Simulation summary

Crystal; Symmetry; Method; Result
InBi4; No. 12; r2SCAN+rVV10; "plasma frequency ωp 5.01 eV; √⟨v_F²⟩ 8.39 ×10⁵ m/s; electrical resistivity times electron MFP 18.2 ×10⁻¹⁶ Ω m²; ħω_p,min 3.79 eV; plasma frequency along the direction where it is highest 6.36 eV; figure of merit ρλ along the optimal transport axis 13.3 ×10⁻¹⁶ Ω m²"
NiMnTaO6; P42nm; r2SCAN+U; "plasma frequency ωp 0.35 eV; √⟨v_F²⟩ 1.32 ×10⁵ m/s; electrical resistivity times electron MFP 596 ×10⁻¹⁶ Ω m²; ħω_p,min 0.32 eV; plasma frequency along the direction where it is highest 0.40 eV; figure of merit ρλ along the optimal transport axis 490 ×10⁻¹⁶ Ω m²"
Pd12In3Ga; No. 123; r2SCAN; "plasma frequency ωp 4.58 eV; √⟨v_F²⟩ 4.21 ×10⁵ m/s; electrical resistivity times electron MFP 11.9 ×10⁻¹⁶ Ω m²; ħω_p,min 4.11 eV; plasma frequency along the direction where it is highest 4.80 eV; figure of merit ρλ along the optimal transport axis 10.8 ×10⁻¹⁶ Ω m²"
Ba8In2Si; C2/m; r2SCAN; "plasma frequency ωp 1.10 eV; √⟨v_F²⟩ 2.52 ×10⁵ m/s; electrical resistivity times electron MFP 111 ×10⁻¹⁶ Ω m²; ħω_p,min 0.99 eV; plasma frequency along the direction where it is highest 1.27 eV; figure of merit ρλ along the optimal transport axis 91.3 ×10⁻¹⁶ Ω m²"
Ni5Zn2As; No. 139; r2SCAN; "plasma frequency ωp 4.10 eV; √⟨v_F²⟩ 3.54 ×10⁵ m/s; electrical resistivity times electron MFP 11.4 ×10⁻¹⁶ Ω m²; ħω_p,min 3.95 eV; plasma frequency along the direction where it is highest 4.38 eV; figure of merit ρλ along the optimal transport axis 10.7 ×10⁻¹⁶ Ω m²"
Fe2Sb; No. 129; r2SCAN; "plasma frequency ωp 4.15 eV; √⟨v_F²⟩ 5.27 ×10⁵ m/s; electrical resistivity times electron MFP 16.1 ×10⁻¹⁶ Ω m²; ħω_p,min 1.81 eV; plasma frequency along the direction where it is highest 4.92 eV; figure of merit ρλ along the optimal transport axis 11.8 ×10⁻¹⁶ Ω m²"
LaCu2As2O4Se2; No. 12; r2SCAN; "plasma frequency ωp 1.72 eV; √⟨v_F²⟩ 2.91 ×10⁵ m/s; electrical resistivity times electron MFP 49.1 ×10⁻¹⁶ Ω m²; ħω_p,min 0.09 eV; plasma frequency along the direction where it is highest 2.13 eV; figure of merit ρλ along the optimal transport axis 32.7 ×10⁻¹⁶ Ω m²"
Sc6O2N; No. 148; r2SCAN; "plasma frequency ωp 1.62 eV; √⟨v_F²⟩ 1.91 ×10⁵ m/s; electrical resistivity times electron MFP 37.4 ×10⁻¹⁶ Ω m²; ħω_p,min 1.36 eV; plasma frequency along the direction where it is highest 1.74 eV; figure of merit ρλ along the optimal transport axis 32.3 ×10⁻¹⁶ Ω m²"
Ba3Pt2Sb4; C2/m; r2SCAN+rVV10; "plasma frequency ωp 2.28 eV; √⟨v_F²⟩ 4.05 ×10⁵ m/s; electrical resistivity times electron MFP 40.5 ×10⁻¹⁶ Ω m²; ħω_p,min 1.67 eV; plasma frequency along the direction where it is highest 2.88 eV; figure of merit ρλ along the optimal transport axis 26.1 ×10⁻¹⁶ Ω m²"
NbPd6Pt2; C2/m; r2SCAN; "plasma frequency ωp 4.16 eV; √⟨v_F²⟩ 3.88 ×10⁵ m/s; electrical resistivity times electron MFP 12.3 ×10⁻¹⁶ Ω m²; ħω_p,min 3.62 eV; plasma frequency along the direction where it is highest 4.59 eV; figure of merit ρλ along the optimal transport axis 10.6 ×10⁻¹⁶ Ω m²"
Cu9Ag; Cmmm; r2SCAN; "plasma frequency ωp 8.44 eV; √⟨v_F²⟩ 10.8 ×10⁵ m/s; electrical resistivity times electron MFP 7.76 ×10⁻¹⁶ Ω m²; ħω_p,min 8.36 eV; plasma frequency along the direction where it is highest 8.54 eV; figure of merit ρλ along the optimal transport axis 7.67 ×10⁻¹⁶ Ω m²"
ZrTaIr2; No. 38; r2SCAN; "plasma frequency ωp 4.35 eV; √⟨v_F²⟩ 4.74 ×10⁵ m/s; electrical resistivity times electron MFP 13.3 ×10⁻¹⁶ Ω m²; ħω_p,min 2.98 eV; plasma frequency along the direction where it is highest 5.34 eV; figure of merit ρλ along the optimal transport axis 9.22 ×10⁻¹⁶ Ω m²"
BaCa2La; R3m; r2SCAN; "plasma frequency ωp 1.22 eV; √⟨v_F²⟩ 2.50 ×10⁵ m/s; electrical resistivity times electron MFP 86.4 ×10⁻¹⁶ Ω m²; ħω_p,min 0.62 eV; plasma frequency along the direction where it is highest 1.43 eV; figure of merit ρλ along the optimal transport axis 63.7 ×10⁻¹⁶ Ω m²"
ScMg3Zr3; No. 176; r2SCAN; "plasma frequency ωp 2.13 eV; √⟨v_F²⟩ 2.18 ×10⁵ m/s; electrical resistivity times electron MFP 25.5 ×10⁻¹⁶ Ω m²; ħω_p,min 1.88 eV; plasma frequency along the direction where it is highest 2.56 eV; figure of merit ρλ along the optimal transport axis 17.6 ×10⁻¹⁶ Ω m²"
MoMnInC; No. 164; r2SCAN; "plasma frequency ωp 3.67 eV; √⟨v_F²⟩ 4.85 ×10⁵ m/s; electrical resistivity times electron MFP 18.5 ×10⁻¹⁶ Ω m²; ħω_p,min 1.72 eV; plasma frequency along the direction where it is highest 4.33 eV; figure of merit ρλ along the optimal transport axis 13.3 ×10⁻¹⁶ Ω m²"
La8PtAg2; No. 12; r2SCAN; "plasma frequency ωp 2.24 eV; √⟨v_F²⟩ 2.76 ×10⁵ m/s; electrical resistivity times electron MFP 29.1 ×10⁻¹⁶ Ω m²; ħω_p,min 2.01 eV; plasma frequency along the direction where it is highest 2.56 eV; figure of merit ρλ along the optimal transport axis 23.5 ×10⁻¹⁶ Ω m²"
NiPt2Zn3; No. 164; r2SCAN; "plasma frequency ωp 5.08 eV; √⟨v_F²⟩ 6.17 ×10⁵ m/s; electrical resistivity times electron MFP 14.5 ×10⁻¹⁶ Ω m²; ħω_p,min 4.90 eV; plasma frequency along the direction where it is highest 5.16 eV; figure of merit ρλ along the optimal transport axis 13.3 ×10⁻¹⁶ Ω m²"
HfZrTiPd4As4; No. 6; r2SCAN; "plasma frequency ωp 1.05 eV; √⟨v_F²⟩ 2.38 ×10⁵ m/s; electrical resistivity times electron MFP 117 ×10⁻¹⁶ Ω m²; ħω_p,min 0.81 eV; plasma frequency along the direction where it is highest 1.25 eV; figure of merit ρλ along the optimal transport axis 89.1 ×10⁻¹⁶ Ω m²"
CrRh6Ga5; No. 65; r2SCAN; "plasma frequency ωp 2.51 eV; √⟨v_F²⟩ 2.87 ×10⁵ m/s; electrical resistivity times electron MFP 26.8 ×10⁻¹⁶ Ω m²; ħω_p,min 2.19 eV; plasma frequency along the direction where it is highest 2.89 eV; figure of merit ρλ along the optimal transport axis 22.2 ×10⁻¹⁶ Ω m²"
LaRuZn2; P21/m; r2SCAN; "plasma frequency ωp 3.28 eV; √⟨v_F²⟩ 3.51 ×10⁵ m/s; electrical resistivity times electron MFP 17.6 ×10⁻¹⁶ Ω m²; ħω_p,min 2.88 eV; plasma frequency along the direction where it is highest 3.65 eV; figure of merit ρλ along the optimal transport axis 15.1 ×10⁻¹⁶ Ω m²"
Sr2Al7Ge; No. 99; r2SCAN; "plasma frequency ωp 4.58 eV; √⟨v_F²⟩ 7.59 ×10⁵ m/s; electrical resistivity times electron MFP 19.4 ×10⁻¹⁶ Ω m²; ħω_p,min 2.12 eV; plasma frequency along the direction where it is highest 5.40 eV; figure of merit ρλ along the optimal transport axis 14.4 ×10⁻¹⁶ Ω m²"
La4Ir2Pt; No. 122; r2SCAN; "plasma frequency ωp 1.43 eV; √⟨v_F²⟩ 4.10 ×10⁵ m/s; electrical resistivity times electron MFP 108 ×10⁻¹⁶ Ω m²; ħω_p,min 1.34 eV; plasma frequency along the direction where it is highest 1.48 eV; figure of merit ρλ along the optimal transport axis 103 ×10⁻¹⁶ Ω m²"
CuVTe2; No. 11; r2SCAN; "plasma frequency ωp 0.81 eV; √⟨v_F²⟩ 2.09 ×10⁵ m/s; electrical resistivity times electron MFP 206 ×10⁻¹⁶ Ω m²; ħω_p,min 0.64 eV; plasma frequency along the direction where it is highest 0.95 eV; figure of merit ρλ along the optimal transport axis 160 ×10⁻¹⁶ Ω m²"
Sc4SeS4; C2/m; r2SCAN; "plasma frequency ωp 3.40 eV; √⟨v_F²⟩ 4.54 ×10⁵ m/s; electrical resistivity times electron MFP 20.2 ×10⁻¹⁶ Ω m²; ħω_p,min 3.04 eV; plasma frequency along the direction where it is highest 3.82 eV; figure of merit ρλ along the optimal transport axis 15.9 ×10⁻¹⁶ Ω m²"
V4MoAl; P4/mmm; r2SCAN; "plasma frequency ωp 3.57 eV; √⟨v_F²⟩ 3.73 ×10⁵ m/s; electrical resistivity times electron MFP 15.5 ×10⁻¹⁶ Ω m²; ħω_p,min 2.14 eV; plasma frequency along the direction where it is highest 4.10 eV; figure of merit ρλ along the optimal transport axis 12.1 ×10⁻¹⁶ Ω m²"
Ba2MgAg; No. 63; r2SCAN; "plasma frequency ωp 2.90 eV; √⟨v_F²⟩ 3.40 ×10⁵ m/s; electrical resistivity times electron MFP 21.3 ×10⁻¹⁶ Ω m²; ħω_p,min 2.77 eV; plasma frequency along the direction where it is highest 2.99 eV; figure of merit ρλ along the optimal transport axis 20.3 ×10⁻¹⁶ Ω m²"
IrPt2Zn4; No. 65; r2SCAN; "plasma frequency ωp 4.63 eV; √⟨v_F²⟩ 6.67 ×10⁵ m/s; electrical resistivity times electron MFP 16.4 ×10⁻¹⁶ Ω m²; ħω_p,min 3.53 eV; plasma frequency along the direction where it is highest 5.18 eV; figure of merit ρλ along the optimal transport axis 13.0 ×10⁻¹⁶ Ω m²"
V6Mn5Ir; No. 71; r2SCAN; "plasma frequency ωp 3.93 eV; √⟨v_F²⟩ 4.02 ×10⁵ m/s; electrical resistivity times electron MFP 14.2 ×10⁻¹⁶ Ω m²; ħω_p,min 3.82 eV; plasma frequency along the direction where it is highest 4.10 eV; figure of merit ρλ along the optimal transport axis 12.3 ×10⁻¹⁶ Ω m²"
Cs4NaCd3F12; No. 229; r2SCAN; "plasma frequency ωp 1.02 eV; √⟨v_F²⟩ 1.44 ×10⁵ m/s; electrical resistivity times electron MFP 71.4 ×10⁻¹⁶ Ω m²; spin polarization P of the electric current -100 %"
Sr2La4As3N2; No. 139; r2SCAN+rVV10; "plasma frequency ωp 1.98 eV; √⟨v_F²⟩ 4.08 ×10⁵ m/s; electrical resistivity times electron MFP 54.1 ×10⁻¹⁶ Ω m²; ħω_p,min 0.37 eV; plasma frequency along the direction where it is highest 2.41 eV; figure of merit ρλ along the optimal transport axis 36.6 ×10⁻¹⁶ Ω m²"
Y6MgZn5; No. 71; r2SCAN; "plasma frequency ωp 3.12 eV; √⟨v_F²⟩ 3.18 ×10⁵ m/s; electrical resistivity times electron MFP 17.7 ×10⁻¹⁶ Ω m²; ħω_p,min 2.94 eV; plasma frequency along the direction where it is highest 3.20 eV; figure of merit ρλ along the optimal transport axis 16.5 ×10⁻¹⁶ Ω m²"
GdYRh2Ga; No. 44; r2SCAN; "plasma frequency ωp 3.16 eV; √⟨v_F²⟩ 3.99 ×10⁵ m/s; electrical resistivity times electron MFP 22.0 ×10⁻¹⁶ Ω m²; ħω_p,min 2.19 eV; plasma frequency along the direction where it is highest 4.28 eV; figure of merit ρλ along the optimal transport axis 13.9 ×10⁻¹⁶ Ω m²"